{"compound": "bare, unpassivated (-111) surface of the monoclinic polymorph of ZrO2", "system": "C atom (bonded to 3 H and Si; one of 2 alike) of intact adsorbed SiMe2(NMe2)2, θ = 0.75 nm⁻²", "method": "r²SCAN on r²SCAN+rVV10 geometries", "atoms-in-molecules (AIM) charge on C in the ground state [e]": -0.78, "q_Bader(C) with the core hole (hole charge included) [e]": -1.42, "core-hole-induced increase in the adsorbate's Bader electron count (overestimates CT)": 0.11, "CLS_max − CLS_min for C 1s over like atoms (initial state) [eV]": 0.18}
{"compound": "OH-terminated m-HfO2(-111) (terminal OH: 2.3 nm⁻², bridging OH: 2.3 nm⁻²)", "system": "C atom (bonded to 2 H, C and Ga, and to Hf of the surface) of intact adsorbed GaEt3, θ = 0.76 nm⁻²", "method": "r²SCAN on r²SCAN+rVV10 geometries", "atoms-in-molecules (AIM) charge on C in the ground state [e]": -0.40, "q_Bader(C) with the core hole (hole charge included) [e]": -1.21, "core-hole-induced increase in the adsorbate's Bader electron count (overestimates CT)": 0.14}
{"compound": "non-crystalline SiO2 carrying 4.1 OH per nm² of surface", "system": "C atom (in C7H11HfN; bonded to 3 H and N; one of 2 alike) of the adsorbed product of the step O-H* + O-Hf(C5H5)(NMe2)2* → (O)2Hf(C5H5)(NMe2)* + HNMe2 (earlier: HfCp(NMe2)3 binds at O-H and loses NMe2 as HNMe2), θ = 0.69 nm⁻²", "method": "r²SCAN on r²SCAN+rVV10 geometries", "remark": "one small patch, and a learned potential made the glass; the surface is metastable, as it has a lower form; the product may have lower forms", "atoms-in-molecules (AIM) charge on C in the ground state [e]": 0.31, "q_Bader(C) with the core hole (hole charge included) [e]": -0.78, "core-hole-induced increase in the adsorbate's Bader electron count (overestimates CT)": 0.12, "CLS_max − CLS_min for C 1s over like atoms (initial state) [eV]": 0.24}
{"compound": "clean α-Al2O3(0001)", "system": "C atom (in CH3In; bonded to 3 H and In) of reacted InMe3 (split into CH3In (on O) and 2 × CH3 (on Al)), θ = 0.73 nm⁻²", "method": "r²SCAN on r²SCAN+rVV10 geometries", "remark": "other products may be lower", "atoms-in-molecules (AIM) charge on C in the ground state [e]": -0.36, "q_Bader(C) with the core hole (hole charge included) [e]": -1.20, "core-hole-induced increase in the adsorbate's Bader electron count (overestimates CT)": 0.21}
{"compound": "(2×2)-O/Ru(0001) (0.25 ML, hcp hollow)", "system": "C atom (in C2H5Zn; bonded to 3 H and C) of the adsorbed product of the step ZnEt2 → ZnEt* + Et*, θ = 0.99 nm⁻²", "method": "r²SCAN on r²SCAN+rVV10 geometries", "remark": "the product may have lower forms; the hole is probably overscreened in this small cell", "q_Bader(C) with the core hole (hole charge included) [e]": -1.08, "core-hole-induced increase in the adsorbate's Bader electron count (overestimates CT)": 0.51}
{"compound": "clean (111) surface of rhodium", "system": "C atom (bonded to H, 2 C and Mg, and to Rh of the surface) of intact adsorbed MgCp2, θ = 1.01 nm⁻²", "method": "r²SCAN on r²SCAN+rVV10 geometries", "remark": "partly dissociated, with a bond stretched by over 18%; at best metastable, as a reacted form is lower", "atoms-in-molecules (AIM) charge on C in the ground state [e]": -0.20, "q_Bader(C) with the core hole (hole charge included) [e]": -1.25, "core-hole-induced increase in the adsorbate's Bader electron count (overestimates CT)": 0.65}
{"compound": "bare C54-TiSi2(001)", "system": "C atom (bonded to 3 C, and to Ti of the surface) of intact adsorbed Pt(MeCp)Me3, coverage 0.64 per nm²", "method": "r²SCAN on r²SCAN+rVV10 geometries", "remark": "the thin slab distorts; the surface is metastable, as it has a lower form; partly dissociated, with a bond stretched by over 18%; at best metastable, as a reacted form is lower", "atoms-in-molecules (AIM) charge on C in the ground state [e]": -0.15, "q_Bader(C) with the core hole (hole charge included) [e]": -1.23, "core-hole-induced increase in the adsorbate's Bader electron count (overestimates CT)": 0.88}
{"compound": "clean (111) surface of copper", "system": "C atom (in C2H5; bonded to 2 H and C, and to 3 Cu of the surface) of reacted ZnEt2 (split into C2H5Zn (on Cu) and C2H5 (on Cu)), θ = 0.67 nm⁻²", "method": "r²SCAN on r²SCAN+rVV10 geometries", "remark": "other products may be lower", "atoms-in-molecules (AIM) charge on C in the ground state [e]": -0.35, "q_Bader(C) with the core hole (hole charge included) [e]": -1.12, "core-hole-induced increase in the adsorbate's Bader electron count (overestimates CT)": 0.67}
{"compound": "Si(100)-(2×1), with one NH2 and one H on each dimer, and every NH2 on the same side of the row", "system": "C atom (in CO; bonded to O, and to N and Si of the surface) of reacted CO (turned into CH2NO (with NH2 from the slab, on Si)), coverage 0.85 per nm²", "method": "r²SCAN on r²SCAN+rVV10 geometries", "remark": "other products may be lower", "atoms-in-molecules (AIM) charge on C in the ground state [e]": 0.91}
{"compound": "p(2×2) asymmetric-dimer reconstruction of clean Ge(100)", "system": "C atom (in C5MoO5; bonded to O and Mo; one of 5 alike) of reacted Mo(CO)6 (split into C5MoO5 (on Ge) and CO (on Ge)), θ = 0.78 nm⁻²", "method": "r²SCAN on r²SCAN+rVV10 geometries", "remark": "other products may be lower", "atoms-in-molecules (AIM) charge on C in the ground state [e]": 0.85, "CLS_max − CLS_min for C 1s over like atoms (initial state) [eV]": 0.20}
{"compound": "pristine surface of amorphous InGaZnO4", "system": "C atom (in C2H5; bonded to 2 H and C, and to In of the surface) of reacted ZnEt2 (split into C2H5Zn (on O) and C2H5 (on In)), θ = 0.86 nm⁻²", "method": "r²SCAN on r²SCAN+rVV10 geometries", "remark": "one small patch, and a learned potential made the glass; other products may be lower", "atoms-in-molecules (AIM) charge on C in the ground state [e]": -0.31, "q_Bader(C) with the core hole (hole charge included) [e]": -1.15, "core-hole-induced increase in the adsorbate's Bader electron count (overestimates CT)": 0.44}
{"compound": "clean (110) surface of molybdenum", "system": "C atom (bonded to 3 H and N; one of 2 alike) of intact adsorbed SiMe3(NMe2), θ = 0.89 nm⁻²", "method": "r²SCAN on r²SCAN+rVV10 geometries", "remark": "at best metastable, as a reacted form is lower", "atoms-in-molecules (AIM) charge on C in the ground state [e]": 0.26, "q_Bader(C) with the core hole (hole charge included) [e]": -0.81, "core-hole-induced increase in the adsorbate's Bader electron count (overestimates CT)": 0.46}
{"compound": "clean TiN(100) slab", "system": "C atom (bonded to H, O and 2 C) of intact adsorbed iPrOH, θ = 0.86 nm⁻²", "method": "r²SCAN on r²SCAN+rVV10 geometries", "atoms-in-molecules (AIM) charge on C in the ground state [e]": 0.47}
{"compound": "clean cubic TaN(100) in a distorted geometry", "system": "C atom (in C4F2; bonded to F and 2 C) of reacted hexafluorobutadiene (split into C4F2 (on N and Ta) and 4 × F (on Ta)), θ = 0.65 nm⁻²", "method": "r²SCAN on r²SCAN+rVV10 geometries", "remark": "the thin slab distorts; the surface is metastable, as it has a lower form; other products may be lower", "atoms-in-molecules (AIM) charge on C in the ground state [e]": 0.53, "q_Bader(C) with the core hole (hole charge included) [e]": -0.51, "core-hole-induced increase in the adsorbate's Bader electron count (overestimates CT)": 1.00}
{"compound": "gaseous tris(dimethylamino)(methyl)silane (SiMe(NMe2)3)", "system": "C atom (bonded to 3 H and N; one of 6 alike), isolated molecule", "method": "r²SCAN on r²SCAN+rVV10 geometries", "atoms-in-molecules (AIM) charge on C in the ground state [e]": 0.40, "q_Bader(C) with the core hole (hole charge included) [e]": -0.73}
{"compound": "excess carbon atom in a-WSi2", "system": "in one cell, at the highest saddle of the easiest endless path, with nearby atoms Si 1.84, Si 1.85, Si 1.89, Si 2.33, W 2.58 Å away", "method": "r2SCAN meta-GGA", "remark": "a learned potential made the glass", "q_Bader(C) [e]": -2.43, "C partial volume (approx.) [Å^3]": 8.6, "largest shift in a host atom's position (one silicon atom) [angstrom]": 0.67}
{"compound": "clean CoSi2(111) surface with Si–Co–Si trilayer termination", "system": "C atom (bonded to 3 H and C) of intact adsorbed EtOH, θ = 0.91 nm⁻²", "method": "r²SCAN on r²SCAN+rVV10 geometries", "remark": "the hole is probably overscreened in this small cell", "q_Bader(C) with the core hole (hole charge included) [e]": -1.12, "core-hole-induced increase in the adsorbate's Bader electron count (overestimates CT)": 0.29}
{"compound": "clean (111) surface of iridium", "system": "C atom (bonded to 3 H and C) of intact adsorbed (1,3-cyclohexadiene)(methylcyclopentadienyl)iridium, θ = 0.98 nm⁻²", "method": "r²SCAN on r²SCAN+rVV10 geometries", "remark": "partly dissociated, with a bond stretched by over 18%", "atoms-in-molecules (AIM) charge on C in the ground state [e]": 0.05, "q_Bader(C) with the core hole (hole charge included) [e]": -1.13, "core-hole-induced increase in the adsorbate's Bader electron count (overestimates CT)": 0.66}
{"compound": "clean GaAs(110) slab", "system": "C atom (in C2H5Zn; bonded to 3 H and C) of reacted ZnEt2 (split into C2H5Zn (on As) and C2H5 (on Ga)), θ = 0.74 nm⁻²", "method": "r²SCAN on r²SCAN+rVV10 geometries", "remark": "other products may be lower", "atoms-in-molecules (AIM) charge on C in the ground state [e]": 0.10, "q_Bader(C) with the core hole (hole charge included) [e]": -1.07, "core-hole-induced increase in the adsorbate's Bader electron count (overestimates CT)": 0.19}
{"compound": "(0001)-oriented β-Si3N4 with surface concentrations of 6.0 × 10¹⁴ NH2/cm² and 6.0 × 10¹⁴ NH/cm²", "system": "C atom (in C6H18N3Zr; bonded to 3 H and N; one of 6 alike) of the adsorbed product of the step N-H* + Zr(NMe2)4 → N-Zr(NMe2)3* + HNMe2, θ = 0.67 nm⁻²", "method": "r²SCAN on r²SCAN+rVV10 geometries", "remark": "the product may have lower forms", "atoms-in-molecules (AIM) charge on C in the ground state [e]": 0.35, "q_Bader(C) with the core hole (hole charge included) [e]": -0.77, "core-hole-induced increase in the adsorbate's Bader electron count (overestimates CT)": 0.12, "CLS_max − CLS_min for C 1s over like atoms (initial state) [eV]": 0.39}
{"compound": "clean NiSi(010) surface (indexed in Pnma with b as the shortest axis)", "system": "C atom (bonded to H and 2 C, and to Si of the surface) of intact adsorbed Pt(MeCp)Me3, θ = 0.89 nm⁻²", "method": "r²SCAN on r²SCAN+rVV10 geometries", "remark": "the thin slab distorts; the surface is metastable, as it has a lower form; partly dissociated, with a bond stretched by over 18%; at best metastable, as a reacted form is lower", "atoms-in-molecules (AIM) charge on C in the ground state [e]": -0.62, "q_Bader(C) with the core hole (hole charge included) [e]": -1.41, "core-hole-induced increase in the adsorbate's Bader electron count (overestimates CT)": 0.60}
{"compound": "hydroxylated rutile SnO2(110), with 4.7 terminal OH and 4.7 bridging OH per nm²", "system": "C atom (in C3H9Si; bonded to 3 H and Si; one of 3 alike) of the adsorbed product of the step O-H* + SiMe3(NMe2) → O-SiMe3* + HNMe2, θ = 0.78 nm⁻²", "method": "r²SCAN on r²SCAN+rVV10 geometries", "remark": "the product may have lower forms", "atoms-in-molecules (AIM) charge on C in the ground state [e]": -0.73, "q_Bader(C) with the core hole (hole charge included) [e]": -1.39, "core-hole-induced increase in the adsorbate's Bader electron count (overestimates CT)": 0.08, "CLS_max − CLS_min for C 1s over like atoms (initial state) [eV]": 0.38}